Computed values

| Formula | Symmetry | System | Method | Remark | Result | experiment |
|---|---|---|---|---|---|---|
| monoclinic SnPbSSe | P2/m | - | HISS | - | volume 27 Å³/atom | - |
| monoclinic ordered MgSe0.75Te0.25 | Cm | under uniaxial strain of +1% in the [010] direction | hybrid DFT (HSE06) | - | calculated smallest direct gap 2.979 eV | - |
| SnSi5 | Imm2 | on the lattice of GeSi5 | DFT (r2SCAN) | - | mean distance to the nearest neighbour 2.328 Å; mean distance from the Sn site to its 4 nearest neighbours 2.512 Å | - |
| trigonal RhLiRbCsBr6 | P3m1 | -1.5% biaxial strain parallel to (11-20) | DFT-PBEsol | - | calculated band gap 1.4 eV | - |
| trigonal TiMoSiC3 | P3m1 | - | MACE-MPA-0 (machine-learned potential) | - | lowest optical phonon at the zone centre (negative if imaginary) 72.21 cm⁻¹ | - |
| rhombohedral FeScB2O6 | R-3 | - | DFT-PBEsol | not the ground state | mean electron mass 2.86 m_e | - |
| cubic Y2O3 | Ia-3 | - | hybrid DFT (HSE06) | - | lattice constant a 10.59 Å; density 5.055 g/cm³; mean distance to the nearest neighbour 2.249 Å | a = 10.62 Å (D5_3 (bixbyite type), diffraction), density = 5.04 g/cm³ (bixbyite) |
| monoclinic Pd3Pt6ScY2 | C2/m | - | hybrid DFT (HSE06) | - | volume 17 Å³/atom | - |
| tetragonal PtTeO4 | I-4 | - | MACE-MPA-0 (machine-learned potential) | - | lowest optical phonon at the zone centre (negative if imaginary) 114.7 cm⁻¹ | - |
| hexagonal Zr3O | P6322 | - | DFT (r2SCAN) | - | energy of formation -1.5 eV/atom | - |
| CaMgZnWO6 | R3 | - | WC | - | energy of mixing from CaZn2WO6 and CaMg2WO6 in the R3 structure 10.85 meV/atom | - |
| rhombohedral GaTi2S | R3m | - | DFT-PBEsol | - | volume 16 Å³/atom | - |